Calculated properties

Ruddlesden–Popper Na2Gd2Ti3O10
functional: r²SCAN+U, with HSE06's ε∞
highest Γ-point phonon frequency including LO–TO splitting: 910 1/cm
refractive index for light polarised along the slowest principal axis: 2.11

ScCrTeO6 [P-31c, #163]
functional: r²SCAN, with HSE06's ε∞
highest Γ-point phonon frequency including LO–TO splitting: 768 1/cm
birefringence Δn at zero frequency: 0.105

Sr3Fe3SbSi2O14 [P321]
functional: r²SCAN+U, with HSE06's ε∞
highest Γ-point phonon frequency including LO–TO splitting: 1016 1/cm
refractive index for light polarised along the slowest principal axis: 1.85

NaSrVF6 [P212121]
functional: r²SCAN+U, with HSE06's ε∞
highest Γ-point phonon frequency including LO–TO splitting: 608 1/cm

Fe4O5 [Cmcm]
functional: r²SCAN+U, with HSE06's ε∞
highest Γ-point phonon frequency including LO–TO splitting: 627 1/cm
refractive index for light polarised along the slowest principal axis: 2.76

bismuth copper iron oxide Bi2CuFeO6 [R3, #146]
functional: r²SCAN+U, with HSE06's ε∞
highest Γ-point phonon frequency including LO–TO splitting: 601 1/cm

niobium vanadium oxide NbV2O6 [P1, #1]
functional: r²SCAN+U, with HSE06's ε∞
highest Γ-point phonon frequency including LO–TO splitting: 910 1/cm
refractive index for light polarised along the slowest principal axis: 2.38

calcium holmium vanadium oxide CaHoV2O6 [P2_1, #4]
functional: r²SCAN+U, with HSE06's ε∞
highest Γ-point phonon frequency including LO–TO splitting: 755 1/cm
refractive index for light polarised along the slowest principal axis: 2.40

CaLaFeSbO6 [P1, #1]
functional: r²SCAN+U, with HSE06's ε∞
highest Γ-point phonon frequency including LO–TO splitting: 703 1/cm

barium copper oxide Ba2CuO3 [Immm, #71]
functional: r²SCAN+rVV10, with HSE06's ε∞
highest Γ-point phonon frequency including LO–TO splitting: 575 1/cm
total width of the hyperbolic bands: 372 1/cm

Li4Mn2Ti3V3O16 [P1]
functional: r²SCAN+U, with HSE06's ε∞
highest Γ-point phonon frequency including LO–TO splitting: 809 1/cm
refractive index for light polarised along the slowest principal axis: 2.23

monoclinic Gd2MoO6
functional: r²SCAN, with HSE06's ε∞
highest Γ-point phonon frequency including LO–TO splitting: 882 1/cm

magnesium nickel oxide Mg3NiO4 [Pm-3m, #221]
functional: r²SCAN, with HSE06's ε∞
highest Γ-point phonon frequency including LO–TO splitting: 687 1/cm

Li8TaO6 [P-1]
functional: r²SCAN, with HSE06's ε∞
highest Γ-point phonon frequency including LO–TO splitting: 793 1/cm
birefringence Δn at zero frequency: 0.38

calcium lanthanum ruthenium oxide Ca2LaRuO6 [Pc, #7]
functional: r²SCAN, with HSE06's ε∞
highest Γ-point phonon frequency including LO–TO splitting: 712 1/cm
birefringence Δn at zero frequency: 0.628

perovskite MnVO3
functional: r²SCAN+U, with HSE06's ε∞
highest Γ-point phonon frequency including LO–TO splitting: 798 1/cm
refractive index for light polarised along the slowest principal axis: 2.74

magnesium nickel oxide MgNi4O8 [R-3m, #166]
functional: r²SCAN+U, with HSE06's ε∞
highest Γ-point phonon frequency including LO–TO splitting: 683 1/cm

lutetium molybdenum oxide LuMoO4 [C2/c, #15]
functional: r²SCAN+U, with HSE06's ε∞
highest Γ-point phonon frequency including LO–TO splitting: 844 1/cm

Bi2MgMnO6 [C2/c]
functional: r²SCAN+U, with HSE06's ε∞
highest Γ-point phonon frequency including LO–TO splitting: 667 1/cm
refractive index for light polarised along the slowest principal axis: 2.53

KBaGdMo3O12 [C2]
functional: r²SCAN+U, with HSE06's ε∞
highest Γ-point phonon frequency including LO–TO splitting: 951 1/cm

nickel manganese oxide Ni2Mn3O8 [C2/m, #12]
functional: r²SCAN+U, with HSE06's ε∞
highest Γ-point phonon frequency including LO–TO splitting: 738 1/cm

CaNiSi2O6 [C2/c]
functional: r²SCAN+U, with HSE06's ε∞
highest Γ-point phonon frequency including LO–TO splitting: 1128 1/cm

yttrium molybdenum oxide YMoO3 [Pnma, #62]
functional: r²SCAN+U, with HSE06's ε∞
highest Γ-point phonon frequency including LO–TO splitting: 688 1/cm
refractive index for light polarised along the slowest principal axis: 2.34

Na2MnGeO4 [Pc, #7]
functional: r²SCAN, with HSE06's ε∞
highest Γ-point phonon frequency including LO–TO splitting: 792 1/cm